K2Pd3O4 (space group R-3m) by DFT-PBEsol → static k value 17.2